{"formula": "amorphous mixed oxide of indium, gallium and zinc in the atomic proportions 2:3:1", "case": "Ga atom (neighbours O at 1.82, 1.82, 1.85 and 1.88 Å; nearest metal Zn at 2.95 Å; 2.29 Å from the defect) at interstitial H (charge +1; as a hydroxyl; nearest metals Ga at 2.3 Å, Ga at 2.5 Å, Ga at 2.5 Å, Ga at 2.9 Å and Zn at 3.0 Å)", "xc": "HSE06 ΔSCF on r2SCAN geometries", "remark": "not checked against measurements; a learned potential made the glass; includes a lasting rearrangement of the glass; without the cell's charged background, about 0.2 eV higher per unit of positive charge", "core-level Ga 2p binding-energy shift (relative to its element's mean in the defect-free film) [eV]": 0.56}
{"formula": "SiO2 on the polar faces of GaN", "case": "Ga atom (bonded to 2 O at 1.81 to 1.85 Å, 1 N at 2.20 Å and 1 Si at 2.48 Å; 1.3 Å from the defect's centre; 1.4 Å into the amorphous SiO2 from the interface at the N face (000-1) of GaN) at an O vacancy (charge 0; 1.7 Å into the amorphous SiO2 from the interface at the N face (000-1) of GaN) in a stack", "xc": "HSE06 ΔSCF", "remark": "atoms' shifts narrowly missed their lab check; one small model of the interface", "core-level Ga 2p binding-energy shift (relative to the same atom without the defect) [eV]": -0.03}
{"formula": "non-crystalline In-Ga oxide of metal composition In:Ga = 1:2", "case": "Ga atom (neighbours O at 1.80, 1.92 and 1.92 Å; H at 1.55 Å; nearest metal Ga at 2.85 Å; 1.55 Å from the defect) at an O vacancy holding one H (charge -1; as H on metal; the missing O was bonded to 2 In and 1 Ga; nearest metals In at 1.9 Å, In at 1.9 Å, Ga at 1.9 Å, In at 3.3 Å and Ga at 3.5 Å)", "xc": "r2SCAN ΔSCF", "remark": "not checked against measurements; a learned potential made the glass; metals trap two of the electrons, and in HSE06 such forms are almost never as stable as charge +1; without the cell's charged background, about 0.2 eV higher per unit of positive charge", "core-level Ga 2p binding-energy shift (relative to its element's mean in the defect-free film) [eV]": -0.01}
{"formula": "non-crystalline In-Ga oxide of metal composition In:Ga = 1:1", "case": "Ga atom (neighbours O at 1.84, 1.88 and 1.92 Å; H at 1.55 Å; nearest metal In at 3.02 Å; 1.55 Å from the defect) at interstitial H (charge -1; as H on metal; nearest metals Ga at 1.5 Å, In at 2.3 Å, Ga at 3.2 Å, In at 3.3 Å and Ga at 3.3 Å)", "xc": "r2SCAN ΔSCF", "remark": "not checked against measurements; a learned potential made the glass; usually not the lowest form at this charge; without the cell's charged background, about 0.2 eV higher per unit of positive charge", "core-level Ga 2p binding-energy shift (relative to its element's mean in the defect-free film) [eV]": -0.05}
{"formula": "non-crystalline Ga-Zn oxide of metal composition Ga:Zn = 1:5", "case": "Ga atom (with a share of the trapped electrons; neighbours O at 1.86, 1.87 and 1.88 Å; nearest metal Ga at 2.51 Å; 1.58 Å from the defect) at an O vacancy (charge 0; the missing O was bonded to 2 Ga and 1 Zn; nearest metals Ga at 1.6 Å, Ga at 1.8 Å, Zn at 2.5 Å, Zn at 3.0 Å and Zn at 3.4 Å)", "xc": "LAK ΔSCF on r2SCAN geometries", "remark": "not checked against measurements; a learned potential made the glass", "core-level Ga 2p binding-energy shift (relative to its element's mean in the defect-free film) [eV]": -0.51}
{"formula": "amorphous SiO₂/amorphous InGaZnO₄ heterostructure", "case": "Ga atom (bonded to 4 O at 1.83 to 1.90 Å; 2.4 Å from the defect's centre; 6.0 Å into the amorphous InGaZnO4 from the other interface) at an O vacancy with added H (charge +3; 6.3 Å into the amorphous InGaZnO4 from the interface) in a stack", "xc": "HSE06 ΔSCF", "remark": "atoms' shifts narrowly missed their lab check; one small model of the interface; includes a wider rearrangement of the stack; an unsure alignment; atoms move off their sites; the passivant doesn't stay bonded at the defect", "core-level Ga 2p binding-energy shift (relative to the mean line inside the amorphous InGaZnO4 without the defect) [eV]": 0.68}
{"formula": "non-crystalline Ga-Zn oxide of metal composition Ga:Zn = 1:2", "case": "Ga atom (with a share of the trapped electrons; neighbours O at 1.92, 1.92 and 1.98 Å; nearest metal Zn at 2.62 Å; 3.78 Å from the defect) at an O vacancy holding one H (charge -1; as H on metal; the missing O was bonded to 4 Zn; nearest metals Zn at 1.7 Å, Zn at 2.0 Å, Zn at 2.3 Å, Zn at 2.7 Å and Zn at 3.3 Å)", "xc": "r2SCAN ΔSCF", "remark": "not checked against measurements; a learned potential made the glass; it may ionize in a larger cell; metals trap two of the electrons, and in HSE06 such forms are almost never as stable as charge +1; includes a lasting rearrangement of the glass; without the cell's charged background, about 0.2 eV higher per unit of positive charge", "core-level Ga 2p binding-energy shift (relative to its element's mean in the defect-free film) [eV]": -1.09}
{"formula": "non-crystalline Ga-Zn oxide of metal composition Ga:Zn = 2:1", "case": "Ga atom (neighbours O at 1.86, 1.87, 1.90 and 1.91 Å; nearest metal Ga at 2.87 Å; 2.28 Å from the defect) at an O vacancy (charge +2; the missing O was bonded to 2 Ga and 1 Zn; nearest metals Ga at 2.0 Å, Ga at 2.3 Å, Zn at 2.5 Å, Ga at 3.1 Å and Ga at 3.4 Å)", "xc": "LAK ΔSCF on r2SCAN geometries", "remark": "not checked against measurements; a learned potential made the glass; includes a lasting rearrangement of the glass; without the cell's charged background, about 0.2 eV higher per unit of positive charge", "core-level Ga 2p binding-energy shift (relative to its element's mean in the defect-free film) [eV]": 0.90}
{"formula": "amorphous mixed oxide of indium, gallium and zinc in the atomic proportions 1:4:1", "case": "Ga atom (neighbours O at 1.84, 1.90, 1.96 and 1.96 Å; H at 1.70 Å; nearest metal Ga at 3.20 Å; 1.7 Å from the defect) at interstitial H (charge -1; as H on metal; nearest metals Ga at 1.7 Å, Ga at 1.8 Å, Ga at 2.7 Å, Ga at 2.9 Å and Zn at 3.2 Å)", "xc": "HSE06 ΔSCF on r2SCAN geometries", "remark": "not checked against measurements; a learned potential made the glass; usually not the lowest form at this charge; without the cell's charged background, about 0.2 eV higher per unit of positive charge", "core-level Ga 2p binding-energy shift (relative to its element's mean in the defect-free film) [eV]": -0.54}
{"formula": "amorphous mixed oxide of indium, gallium and zinc in the atomic proportions 3:2:1", "case": "Ga atom (with a share of the trapped electrons; neighbours O at 1.89, 1.90 and 1.93 Å; nearest metal Zn at 2.53 Å; 1.65 Å from the defect) at an O vacancy (charge 0; the missing O was bonded to 1 In, 1 Ga and 1 Zn; nearest metals Zn at 1.5 Å, Ga at 1.7 Å, In at 2.5 Å, In at 3.1 Å and Ga at 3.4 Å)", "xc": "LAK ΔSCF on r2SCAN geometries", "remark": "not checked against measurements; a learned potential made the glass", "core-level Ga 2p binding-energy shift (relative to its element's mean in the defect-free film) [eV]": -0.53}
{"formula": "zinc-blende GaAs", "sg": "F-43m", "case": "Ga on As's site next to N on As's site, charge -2, atom: Ga with 4 Ga at 2.36 to 2.40 Å, part of the defect", "xc": "PBEsol ΔSCF on r2SCAN geometries", "remark": "such values missed their lab check, which had only other elements; one k-point can split like atoms by about 0.3 eV", "core-level Ga 2p binding-energy shift (relative to the perfect crystal) [eV]": -1.91}
{"formula": "non-crystalline Ga-Zn oxide of metal composition Ga:Zn = 5:1", "case": "Ga atom (with a share of the trapped electrons; neighbours O at 1.89, 1.91 and 1.96 Å; nearest metal Ga at 2.50 Å; 1.57 Å from the defect) at an O vacancy (charge 0; the missing O was bonded to 3 Ga; nearest metals Ga at 1.6 Å, Ga at 1.6 Å, Ga at 2.9 Å, Zn at 3.7 Å and Ga at 3.7 Å)", "xc": "LAK ΔSCF on r2SCAN geometries", "remark": "not checked against measurements; a learned potential made the glass", "core-level Ga 2p binding-energy shift (relative to its element's mean in the defect-free film) [eV]": -0.96}
{"formula": "non-crystalline In-Ga oxide of metal composition In:Ga = 1:5", "case": "Ga atom (neighbours O at 1.88, 1.90, 1.94, 1.95 and 1.96 Å; nearest metal Ga at 2.91 Å; 2.62 Å from the defect) at interstitial H (charge +1; as a hydroxyl; nearest metals Ga at 2.3 Å, Ga at 2.5 Å, Ga at 2.6 Å, Ga at 2.7 Å and Ga at 2.9 Å)", "xc": "r2SCAN ΔSCF", "remark": "not checked against measurements; a learned potential made the glass; without the cell's charged background, about 0.2 eV higher per unit of positive charge", "core-level Ga 2p binding-energy shift (relative to its element's mean in the defect-free film) [eV]": 0.19}
{"formula": "GaP (gallium(III) phosphide)", "case": "Te_P defect, charge +1, atom: Ga with 3 P at 2.33 Å and 1 Te at 2.64 Å, 2.6 Å from the defect", "xc": "HSE06 ΔSCF on r2SCAN geometries", "remark": "such values missed their lab check, which had only other elements; one k-point can split like atoms by about 0.3 eV", "core-level Ga 2p binding-energy shift (relative to the perfect crystal) [eV]": 0.54}
{"formula": "Ga₂O₃ in the amorphous state", "case": "nearest metal to an H on metal at interstitial H (charge -1)", "xc": "r2SCAN ΔSCF", "remark": "not checked against measurements; a learned potential made the glass; without the cell's charged background, about 0.2 eV higher per unit of positive charge; some sites aren't minima in HSE06; some sites include a lasting rearrangement of the glass; most sites probably have a lower form", "core-level Ga 2p binding-energy shift (relative to its element's mean in the defect-free film, mean over 33 sites where that is Ga) [eV]": -0.39, "core-level Ga 2p binding-energy shift (relative to its element's mean in the defect-free film, lowest of 33 sites where that is Ga) [eV]": -0.88, "core-level Ga 2p binding-energy shift (relative to its element's mean in the defect-free film, highest of 33 sites where that is Ga) [eV]": 0.12, "core-level Ga 2p binding-energy shift (relative to its element's mean in the defect-free film, mean over the 18 sites where it's bonded to 3 O and 1 H) [eV]": -0.30, "core-level Ga 2p binding-energy shift (relative to its element's mean in the defect-free film, mean over the 12 sites where it's bonded to 4 O and 1 H) [eV]": -0.47, "core-level Ga 2p binding-energy shift (relative to its element's mean in the defect-free film, mean over the 3 sites where it's bonded to 5 O and 1 H) [eV]": -0.53}
{"formula": "amorphous mixed oxide of indium, gallium and zinc in the atomic proportions 1:3:2", "case": "Ga atom (with a share of the trapped electrons; neighbours O at 1.83, 2.02 and 2.05 Å; nearest metal Zn at 2.37 Å; 1.56 Å from the defect) at an O vacancy holding one H (charge -1; as H on metal; the missing O was bonded to 2 Ga and 1 Zn; nearest metals Ga at 1.6 Å, Zn at 1.7 Å, Ga at 1.9 Å, Ga at 2.9 Å and Zn at 3.4 Å)", "xc": "r2SCAN ΔSCF", "remark": "not checked against measurements; a learned potential made the glass; it may ionize in a larger cell; metals trap two of the electrons, and in HSE06 such forms are almost never as stable as charge +1; without the cell's charged background, about 0.2 eV higher per unit of positive charge", "core-level Ga 2p binding-energy shift (relative to its element's mean in the defect-free film) [eV]": -0.90}